Ti₃Sn (Pm3̄m), +1.5% [001] uniaxial strain by PBE (remark: without LO-TO splitting) => highest optical phonon frequency at Γ 243 cm⁻¹
CdMgAuSn (F4̄3m) by PET-MAD-S 1.6 (machine-learned potential) (remark: without LO-TO splitting) => highest optical phonon frequency at Γ 146 cm⁻¹